Calculations on the DyCsTe4 (112) surface (P4/nbm) with r2SCAN+rVV10 (remark: may be polar) yield a surface energy of 0.46 J/m².
With r2SCAN+D4, we obtain for a (110) slab of (C16H17ONSe)(C16H17O2N) (P1) a surface energy of 0.09 J/m².
With r²SCAN, we obtain for the (10-10) surface of D024 HfPd3 (P63/mmc) a surface energy of 1.99 J/m².
With r²SCAN, we obtain for the (100) surface of CaSi2S5 (C2/m) (remark: perhaps lowered by a distortion) a surface energy of 0.27 J/m².
Calculations on the CdRbCl3 (001) surface (Pnma) with r2SCAN+rVV10 yield a surface energy of 0.34 J/m².
With r²SCAN, we obtain for the WHf2C3 (10-1) surface (C2/m) a surface energy of 1.64 J/m².
With r²SCAN, we obtain for the Ti2LaNaO6 (010) surface (Cmmm) a surface energy of 1.16 J/m².
Calculations on the BeCd2MgS4 (102) surface (I-4) with r2SCAN+rVV10 yield a surface energy of 0.67 J/m².
With r²SCAN, we obtain for the PbAs2O6 (10-12) surface (P-31m) a surface energy of 0.58 J/m².
With r2SCAN+rVV10, we obtain for the Ga2PtCs (0001) surface (R-3m) a surface energy of 0.47 J/m².
With r2SCAN+rVV10, we obtain for the (101) surface of NaAgMgSnO4 (P21/c) a surface energy of 1.04 J/m².
With r²SCAN, we obtain for the (041) surface of Zr6Ni7Sn6 (C222) a surface energy of 1.94 J/m².
With r2SCAN+U, we obtain for the VAl3O6 (100) surface (C2) a surface energy of 2.11 J/m².
Calculations on the RhY2As2 (10-12) surface (P6_3/mmc) with r²SCAN yield a surface energy of 1.12 J/m².
Calculations on the (11-20) surface of In2Bi (P63/mmc) with r2SCAN+rVV10 yield a surface energy of 0.44 J/m².
With r²SCAN, we obtain for the WBeZn2N4 (110) surface (I-4) a surface energy of 1.82 J/m².
With r2SCAN+rVV10, we obtain for the PdYSb (101) surface (Pnma) a surface energy of 1.22 J/m².
With r²SCAN, we obtain for the CuLiSi2B12 (100) surface (C2/m) (remark: may be polar) a surface energy of 1.93 J/m².
Calculations on the (01-15) surface of HgCdTe2 (R3m) with r2SCAN+rVV10 (remark: may be polar) yield a surface energy of 0.39 J/m².
Calculations on the Bi3SrBa6KTe3 (21-31) surface (R3) with r2SCAN+rVV10 (remark: may be polar) yield a surface energy of 0.62 J/m².
With r2SCAN+rVV10, we obtain for the AlBPN (11-20) surface (R3m) a surface energy of 1.78 J/m².
With r2SCAN+rVV10, we obtain for the Zr2InAsTe2 (0001) surface (P-3m1) a surface energy of 0.31 J/m².
With r²SCAN, we obtain for the (30-31) surface of MoP (P-6m2) a surface energy of 2.29 J/m².
Calculations on the (010) surface of TiTaFeCoAs2 (Pmn21) (no spin) with PBEsol yield a surface energy of 2.24 J/m².